the antipolar Pbca phase of ZrO2 with Y and Nb substituted on 12.5% and 12.5% of the cation sites, respectively (stress-free, one quasi-random Zr24Y4Nb4O64 cell) was studied in HSE06 on r2SCAN+rVV10 geometries (remark: not checked against measurements), where its highest filled level relative to the polar Pca21 phase's (aligned at the anions) equals -0.07 eV and its lowest empty level relative to the polar Pca21 phase's (aligned at the anions) equals -0.17 eV.